First-principles data

compound; symmetry; method; remark; ΔH_mix relative to Ti3Ir (Pm-3n) and Zr3Ir (Pm-3n) [meV/atom]
ordered Zr2.5Ti0.5Ir; P-4m2; HSE06 hybrid DFT; doubtful: it includes the strain energy of another functional's geometry; 25.81